## free pair of neutral iron and hafnium atoms, lowest electronic state found, relative to the separate atoms
scalar-relativistic LDA results
remark: not checked against measurements
pair interaction energy at an interatomic distance of 0.7 Å: 656.3 eV
pair interaction energy at an interatomic distance of 0.8 Å: 358.9 eV
pair interaction energy at an interatomic distance of 0.9 Å: 200.6 eV

## free pair of neutral oxygen and palladium atoms, lowest electronic state found, relative to the separate atoms
scalar-relativistic MP2 results
remark: not checked against measurements
pair interaction energy at an interatomic distance of 0.7 Å: 219.6 eV
pair interaction energy at an interatomic distance of 0.8 Å: 125.4 eV
pair interaction energy at an interatomic distance of 0.9 Å: 73.33 eV
pair interaction energy at an interatomic distance of 1 Å: 42.89 eV
pair interaction energy at an interatomic distance of 1.1 Å: 24.22 eV
pair interaction energy at an interatomic distance of 1.2 Å: 12.59 eV

## free pair of neutral barium and bismuth atoms, lowest electronic state found, relative to the separate atoms
scalar-relativistic r²SCAN results
remark: not checked against measurements
pair interaction energy at an interatomic distance of 0.9 Å: 625.6 eV
pair interaction energy at an interatomic distance of 1 Å: 402.9 eV
pair interaction energy at an interatomic distance of 1.1 Å: 265.7 eV

## free pair of neutral boron and copper atoms, lowest electronic state found, relative to the separate atoms
scalar-relativistic ωB97M-V results
remark: not checked against measurements
pair interaction energy at an interatomic distance of 0.8 Å: 53.16 eV
pair interaction energy at an interatomic distance of 0.9 Å: 31.48 eV
pair interaction energy at an interatomic distance of 1 Å: 18.94 eV
pair interaction energy at an interatomic distance of 1.1 Å: 11.22 eV
pair interaction energy at an interatomic distance of 1.2 Å: 6.283 eV
pair interaction energy at an interatomic distance of 1.3 Å: 2.949 eV

## free pair of neutral magnesium and chlorine atoms, lowest electronic state found, relative to the separate atoms
scalar-relativistic CCSD(T) results
remark: not checked against measurements
pair interaction energy at an interatomic distance of 0.125 Å: 10371.5 eV
pair interaction energy at an interatomic distance of 0.15 Å: 7617.1 eV
pair interaction energy at an interatomic distance of 0.2 Å: 4443.4 eV
pair interaction energy at an interatomic distance of 0.25 Å: 2791.4 eV
pair interaction energy at an interatomic distance of 0.3 Å: 1872.9 eV
pair interaction energy at an interatomic distance of 0.35 Å: 1332.0 eV

## free pair of neutral chlorine and tungsten atoms, lowest electronic state found, relative to the separate atoms
scalar-relativistic LDA results
remark: not checked against measurements; lacks spin-orbit coupling, which matters here
pair interaction energy at an interatomic distance of 1.6 Å: 3.693 eV
pair interaction energy at an interatomic distance of 1.8 Å: -2.162 eV
pair interaction energy at an interatomic distance of 2 Å: -4.311 eV

## an isolated pair of neutral Ba atoms, lowest electronic state found, relative to the separate atoms
scalar-relativistic MP2 results
remark: not checked against measurements
pair interaction energy at an interatomic distance of 1.6 Å: 51.52 eV
pair interaction energy at an interatomic distance of 1.8 Å: 27.35 eV
pair interaction energy at an interatomic distance of 2 Å: 14.43 eV
pair interaction energy at an interatomic distance of 2.2 Å: 7.654 eV
pair interaction energy at an interatomic distance of 2.4 Å: 4.185 eV
pair interaction energy at an interatomic distance of 2.6 Å: 2.488 eV

## free pair of neutral zirconium and gold atoms, lowest electronic state found, relative to the separate atoms
scalar-relativistic CCSD(T) results
remark: not checked against measurements
pair interaction energy at an interatomic distance of 1.3 Å: 64.13 eV
pair interaction energy at an interatomic distance of 1.4 Å: 40.99 eV
pair interaction energy at an interatomic distance of 1.5 Å: 25.97 eV
pair interaction energy at an interatomic distance of 1.6 Å: 16.22 eV
pair interaction energy at an interatomic distance of 1.8 Å: 5.570 eV
pair interaction energy at an interatomic distance of 2 Å: 0.497 eV